Computed values

| crystal | system | method | remark | In 3d binding energy shift in the initial-state approximation, relative to the average binding energy in the interior of the amorphous InGaZnO4 [eV] |
|---|---|---|---|---|
| a-SiO2/a-InGaZnO4 stack (model 2) | model's only In atom bonded to four O in the amorphous InGaZnO4 in a stack | PBEsol on HSE06 geometries | atoms' shifts narrowly missed their lab check; one small model of the interface | 0.21 |